First-principles data

Formula	Symmetry	Method	Result
cubic Lu3Au3Sb4	I-43d, No. 220	r2SCAN	conduction-band effective mass 0.26 mₑ
tetragonal Pt5SiBi	P4/mmm, No. 123	r2SCAN	total DOS at the Fermi energy calculated with SOC 0.52 per eV per atom
monoclinic Sr8PtP2	C2/m, No. 12	r2SCAN	E_form -0.71 eV/atom
cubic CaYRhPd	F-43m, No. 216	r2SCAN	shear modulus 26.2 GPa; modulus of elasticity 71.5 GPa; ν 0.36; density 6.87 g cm⁻³; inverse volume compressibility 87.8 GPa; universal anisotropy factor A_U 0.24